Calculated properties

Compound	Symmetry	Functional	Result
hafnium copper germanide (HfCuGe)	P63/mmc	r²SCAN	reflectance (450 nm) 47 %; reflectance (550 nm) 51 %; reflectance (633 nm) 57 %; reflectance (650 nm) 58 %
Ca2HfPt4Ga3 intermetallic	P-4m2	r²SCAN	states at the Fermi level per eV per atom of its element (Ca 3d) 0.38; states at the Fermi level per eV per atom of its element (Hf 5d) 1.16; states at the Fermi level per eV per atom of its element (Pt 5d) 0.25; states at the Fermi level per eV per atom of its element (Ga 4s) 0.041; states at the Fermi level per eV per atom of its element (Ga 4p) 0.51
EuCuOSe	P4/nmm	r²SCAN	elastic constant (C11) 136 GPa; elastic constant (C12) 38.0 GPa; elastic constant (C13) 35.3 GPa; elastic constant (C33) 73.7 GPa; elastic constant (C44) 22.1 GPa; elastic constant (C66) 41.8 GPa
Ca2Ir2ZnSn3	Cm	r²SCAN	bulk modulus 76 GPa
C15H12N4S	P-1	r²SCAN+rVV10	mean electron mass 8.20 m_e
cesium protactinium nitride (CsPaN2)	R-3m	r²SCAN shifted to the HSE06 gap	refractive index at 589 nm (across c) 2.69; refractive index at 589 nm (along c) 2.42
ZrNbTe3	C2/m	r²SCAN+rVV10	reflectance (450 nm) 44 %; reflectance (550 nm) 44 %; reflectance (633 nm) 44 %; reflectance (650 nm) 44 %
Co1 Cs1 O4 P1	P21/c	r²SCAN+U	electrons per atom (filled shells, O 2p) 5.2; band centre from the valence band top (filled shells, O 2p) -3.42 eV
Ti2VPtC	P4/mmm	r²SCAN	sizes of spin moments (with spin-orbit coupling, V) 0.97 μB
Mo3Al8 intermetallic	C2/m	r²SCAN	states at the Fermi level per eV per atom of its element (Mo 4d) 0.068; states at the Fermi level per eV per atom of its element (Al 3p) 0.017
Li2PtH4	I4/mmm	r²SCAN	calculated least direct gap with spin-orbit coupling 2.46 eV
Ti3AuAl2	P4/mmm	r²SCAN	interband ε2 (3 eV) 13; interband ε2 (5 eV) 8.7
C2 Sb1 Sc4 Se1	P-6m2	r²SCAN	calculated band gap 0.00 eV
strontium iridium chloride (SrIrCl6)	C2/c	r²SCAN+rVV10	mean Bader basin volume (Sr) 18.3 Å³; mean Bader basin volume (Ir) 14.0 Å³; mean Bader basin volume (Cl) 27.0 Å³
europium rhenium oxide (Eu2Re2O7)	Ima2	r²SCAN	volume 12.9 Å³/atom
BaCaMg intermetallic	P4/nmm	r²SCAN	site moments (Ba) 0.09 μB; site moments (Ca) 0.08 μB; site moments (Mg) 0.04 μB
BaAgCmTe3	Cmcm	HSE06	calculated least direct gap 1.70 eV; calculated band gap with spin-orbit coupling 1.16 eV
barium hafnium sulfide (Ba2HfS4)	Pnma	r²SCAN+rVV10	mean Bader basin volume (Ba) 27.9 Å³; mean Bader basin volume (Hf) 14.4 Å³; mean Bader basin volume (S) 33.5 Å³
PrNi5 intermetallic	P6/mmm	r²SCAN	mean Bader basin volume (Pr) 18.1 Å³; mean Bader basin volume (Ni) 13.0 Å³
HfTiZn intermetallic	P4/mmm	r²SCAN	electrons per atom (filled shells, Hf 5d) 3.3; band centre from the Fermi level (filled shells, Hf 5d) -1.77 eV; electrons per atom (filled shells, Ti 3d) 3.0; band centre from the Fermi level (filled shells, Ti 3d) -1.35 eV; electrons per atom (filled shells, Zn 3d) 9.9; band centre from the Fermi level (filled shells, Zn 3d) -7.34 eV
Sr4Rh3O10	I4/mmm	HSE06	calculated band gap 0.00 eV
Mn3Al10	P63/mmc	r²SCAN	log moment slope with log volume 1.70; hydrostatic bulk modulus 101 GPa
La3 Sb2 Se1	P-3m1	r²SCAN+rVV10	electrons per atom (filled shells, La 5d) 2.0; band centre from the Fermi level (filled shells, La 5d) -2.82 eV; electrons per atom (filled shells, La 4f) 0.2; band centre from the Fermi level (filled shells, La 4f) -1.97 eV; electrons per atom (filled shells, Sb 5s) 1.5; band centre from the Fermi level (filled shells, Sb 5s) -9.06 eV
EuPtGa intermetallic	Pnma	r²SCAN	electrons per atom (filled shells, Ga 4s) 1.1; band centre from the Fermi level (filled shells, Ga 4s) -6.52 eV; electrons per atom (filled shells, Ga 4p) 2.0; band centre from the Fermi level (filled shells, Ga 4p) -2.87 eV